First-principles data

Q: What does r²SCAN give for intermetallic SrMg₆Zn₆ [Immm]?
A: The V/N is 19.1 Å3/atom.

Q: What does r2SCAN+rVV10 give for NdPmBr₃ (neodymium promethium bromide) [C2/m]?
A: The V/N is 31.6 Å3/atom.

Task: estimate the r²SCAN result for CsZnBe2F8 [R-3].
Answer: V/N 14.4 Å3/atom

Q: What does r²SCAN give for intermetallic Hf₂TiRu [P4/mmm]?
A: The V/N is 18.4 Å3/atom.

Q: What does r2SCAN+rVV10 give for Rb₄HgCl₆ (rubidium mercury chloride) [R3̄c]?
A: The V/N is 31.0 Å3/atom.

Q: What does r2SCAN+U give for K₄Na₂Fe(HF₂)₃F₆ [P2]?
A: The V/N is 13.1 Å3/atom.

Q: What does r²SCAN give for GdPt2Si [Pnma]?
A: The V/N is 17.7 Å3/atom.

Q: What does r²SCAN give for Ca₂Pt₆Sb (calcium platinum antimonide) [C2/m]?
A: The V/N is 19.0 Å3/atom.

Task: estimate the r²SCAN result for Mg₂Pt₅Si₃ (magnesium platinum silicide) [Cmc2₁].
Answer: V/N 15.2 Å3/atom

Q: What does r2SCAN+rVV10 give for rocksalt dysprosium bismuthide?
A: The V/N is 30.7 Å3/atom.

Task: estimate the r2SCAN+rVV10 result for C₁₁H₁₃CuNO₆ [P2₁].
Answer: V/N 9.2 Å3/atom

Task: estimate the r2SCAN+rVV10 result for CsNaPb2I6 [R3].
Answer: V/N 45.2 Å3/atom

Q: What does r²SCAN give for intermetallic TiTa₄Nb₃ [Pmmm]?
A: The V/N is 17.9 Å3/atom.

Task: estimate the r2SCAN+U result for MgCoMn3O8 [C2/m].
Answer: V/N 10.8 Å3/atom

Q: What does r²SCAN give for SrAgGa2Al [I-4m2]?
A: The V/N is 21.1 Å3/atom.

Q: What does r²SCAN give for Co6Ge2C [P4/mmm]?
A: The V/N is 10.9 Å3/atom.

Q: What does r²SCAN give for Hf₄SiC₂ [Cmcm]?
A: The V/N is 15.4 Å3/atom.

Task: estimate the r²SCAN result for Lu2Hf2O7 [C2/m].
Answer: V/N 15.6 Å3/atom

Q: What does r²SCAN give for intermetallic NiPd₂Pt [P4mm]?
A: The V/N is 14.0 Å3/atom.

Task: estimate the r²SCAN result for intermetallic Ag₇Au₃Zn [P3m1].
Answer: V/N 18.0 Å3/atom

Task: estimate the r²SCAN result for SmCo₃P₂ (samarium cobalt phosphide) [Pmmn].
Answer: V/N 13.3 Å3/atom

Task: estimate the r2SCAN+U result for Rb₄CaNp₃O₁₂ (rubidium calcium neptunium oxide) [Im3̄m].
Answer: V/N 16.0 Å3/atom

Q: What does r²SCAN give for intermetallic Sr₂Ir₂In₃Sn [Cm]?
A: The V/N is 24.3 Å3/atom.

Task: estimate the r2SCAN+rVV10 result for C₁₆H₁₁ClN₂O₄ [P1̄].
Answer: V/N 9.9 Å3/atom